Simulation summary

InGaZnO<sub>4</sub> (P2/m, no. 10), vanadium dopant on a gallium site, with its cations ordered, in its lowest form at each charge
functional: DFT (r2SCAN)
remark: not checked against measurements
lowest diagonal component of the elastic dipole tensor in its principal axes, for charge state +2 and a Fermi level at the valence band edge (positive if it swells the crystal): 0.3 eV
elastic dipole P<sub>mid</sub> (intermediate eigenvalue, positive for outward expansion of the crystal), charge +2, E<sub>F</sub> = VBM: 3.6 eV
maximum principal elastic dipole, charge +2, E<sub>F</sub> − E<sub>VBM</sub> = 0 (positive for expansion): 12.5 eV